First-principles data

Pt2NbGa (P63/mmc) by r²SCAN → ε2 at 3 eV excluding the intraband (Drude) term 19, ε2 at 5 eV excluding the intraband (Drude) term 11
rhombohedral La4PtAgAu2 (R-3m, rhombohedral) by r²SCAN → N_5d(EF) of La in states/(eV·La atom) 1.08, N_4f(EF) of La in states/(eV·La atom) 0.14, N_5d(EF) of Pt in states/(eV·Pt atom) 0.20, N_4d(EF) of Ag in states/(eV·Ag atom) 0.074, N_5d(EF) of Au in states/(eV·Au atom) 0.094